First-principles data

When a two-dimensional structure of PbSnO₂ (No. 99) (3-layer stack) is calculated with HSE06@PBE (remark: doubtful), the EA is 5.05 eV.

When WZ indium monophosphide(112̄0) surface (t_film = 10.4 Å) is calculated with vdW-DF-cx, the EA is 4.14 eV. In experiments on InP (F-43m), the electron affinity is 4.38 eV (p-type).

When a sheet of r-BN (R3m) (2 layers) is calculated with HSE06 hybrid DFT (remark: doubtful), the EA is 0.84 eV. Measurements on BN (cubic, F-43m) find an electron affinity of -0.3 eV.

We ran r2SCAN meta-GGA on V_Se× (site 1 of 3) in a sheet of ordered MoSe₁.₇₅S₀.₂₅ (simulation box of 36 atoms) (remark: doubtful) and found that its EA is 4.33 eV.

We ran DFT (PBEsol) on the (11-20) surface of Sn2CGe (R3m) (6.0 Å film) and found that its EA is 4.17 eV.

We ran PBE+D3(BJ) on a two-dimensional structure of MoSTe (No. 160) (2-layer stack) (remark: doubtful) and found that its EA is 3.29 eV.

When a two-dimensional structure of β-gallium monosulfide (No. 194) (2-layer stack) is calculated with PBE+D3(BJ), the EA is 3.91 eV.

We ran PBE+D3(BJ) on a (110) thin film of Na₂HgO₂ (thickness of about 7 Å, with substitution of the outermost Hg by Ca) and found that its EA is 1.68 eV.

We ran LDA+U on a two-dimensional structure of vanadium oxymonochloride (VOCl) (No. 59) (1L) and found that its EA is 5.20 eV.

When GaAlO₃(0001) surface (No. 148) (t_film = 13.3 Å) is calculated with DFT (PBEsol), the EA is 2.90 eV.

When ordered Sn₀.₅Ge₀.₅O₂(100) surface (No. 31) (t_film = 7.7 Å) is calculated with HSE06@PBE, the EA is 6.11 eV.

We ran r2SCAN meta-GGA on ScZn₂Te₃H(112̄0) surface (No. 187) (t_film = 5.8 Å) and found that its EA is 4.49 eV.